DFT results

With DFT-PBEsol, we obtain for Zn incorporated on the Cu sublattice in tetragonal Au2CuAlTe4 (I-42m) (substitution level 1/4) an energy of substitution of -0.58 eV. Calculations on Pt substituting for Cu in Co3CuAl4 (P2/m) (1 in 4) with DFT-HSE06 yield an energy of substitution of -1.67 eV. With DFT-PBEsol, we obtain for Sb incorporated on the Se sublattice in α-BiSeO3Cl (substitution level 1/4) an energy of substitution of 0.19 eV. Calculations on Fe substituting for Ni (next to 4 Co, 4 Ir and 4 Ni) in MoIrCo3Ni3 (P-4m2) (1 in 12) with DFT-r2SCAN (remark: doubtful: it includes the strain energy of another functional's geometry) yield an energy of substitution of -0.30 eV. With DFT (LDA), we obtain for Cl substituting for O in MoOBr4 (I4) (1 in 5) (remark: doubtful: it includes the strain energy of another functional's geometry) an energy of substitution of 2.19 eV. Calculations on Zr substituting for W (next to 9 Al and 3 Cu) in W2AgCuAl8 (P312) (1 in 6) with DFT-PBEsol yield an energy of substitution of -0.61 eV. Calculations on Rh on a lattice site in tetragonal Pt (I4/mmm) (substitution level 1/32) with DFT-PBEsol yield an energy of substitution of 0.14 eV. With MS-PBEl, we obtain for Hf incorporated on the Zr sublattice (12-fold site) in orthorhombic Zr3Ni4Si4 (Immm) (substitution level 1/9) (remark: doubtful: it includes the strain energy of another functional's geometry) an energy of substitution of 0.09 eV. With DFT-r2SCAN, we obtain for Fe incorporated on the Al sublattice in monoclinic CoPtNiAl (Cm) (substitution level 1/9) an energy of substitution of 0.37 eV. With r2SCAN+SOC, we obtain for Li incorporated on the Mg sublattice (next to 2 Ca and 10 Mg) in hexagonal CaMg14Hf (P-6m2) (substitution level 1/28) (remark: doubtful: it includes the strain energy of another functional's geometry) an energy of substitution of 0.00 eV. Calculations on Se substituting for S (site 1 of 2) in KS (P-62m) (1 in 18) with SevenNet-0 (machine-learned potential) yield an energy of substitution of 0.00 eV. Calculations on O incorporated on the S sublattice (site 5 of 6) in rhombohedral Mg3CdZn2S6 (R3m) (substitution level 1/18) with DFT-PBEsol (remark: doubtful: it relaxed to a cell whose proportions differ from the given one's by over 8%) yield an energy of substitution of -0.93 eV. Calculations on Sb incorporated on the W sublattice in hexagonal WMo2Se2Te4 (P-6m2) (substitution level 1/4) with DFT-PBEsol (remark: doubtful: it includes the strain energy of another functional's geometry) yield an energy of substitution of 2.73 eV. With r2SCAN+rVV10, we obtain for Lu incorporated on the Cr sublattice in C11b Cr2Al (I4/mmm) (substitution level 1/18) an energy of substitution of 2.37 eV. Calculations on C substituting for B in TbIr3B2 (P6/mmm) (1 in 12) with DFT-PBEsol yield an energy of substitution of 2.26 eV. With DFT-HSE06, we obtain for Zr incorporated on the Hf sublattice in rhombohedral Mg2Hf2Pt3 (R-3m) (substitution level 1/8) an energy of substitution of 0.07 eV. With DFT-HSE06, we obtain for Ga substituting for Zn (site 1 of 5) in CuZn15 (P-6m2) (1 in 45) (remark: doubtful: it includes the strain energy of another functional's geometry) an energy of substitution of 0.31 eV. Calculations on Re substituting for Ru (next to 5 As and 1 P) in Ru2As3P (Pm) (1 in 8) with DFT (LDA) (remark: doubtful: it includes the strain energy of another functional's geometry) yield an energy of substitution of 1.38 eV. With rVV10, we obtain for Te incorporated on the Se sublattice (site 3 of 4) in triclinic AuPSe4 (P-1) (substitution level 1/24) an energy of substitution of 0.28 eV. Calculations on Ti substituting for V (15-fold site) in V5Si3 (P63/mcm) (1 in 20) with DFT-r2SCAN (remark: doubtful: the cells may be in different spin or electronic states, so their differences needn't come from the stated change) yield an energy of substitution of -0.55 eV. Calculations on Rh incorporated on the Ga sublattice in CsCl-type CoGa (substitution level 1/16) with DFT-PBEsol yield an energy of substitution of 1.16 eV. With DFT-HSE06, we obtain for vanadium incorporated on the Si sublattice in A15 Mo3Si (Pm-3n) (substitution level 1/8) (remark: doubtful: it includes the strain energy of another functional's geometry) an energy of substitution of 1.66 eV. With MACE-MPA-0 (machine-learned potential), we obtain for Ba incorporated on the Ca sublattice in tetragonal CaHfPd6 (P4/mmm) (substitution level 1/4) an energy of substitution of 1.41 eV. With DFT-PBEsol, we obtain for As incorporated on the Pb sublattice in rhombohedral Sc3BPb (R-3m) (substitution level 1/7) an energy of substitution of -0.40 eV.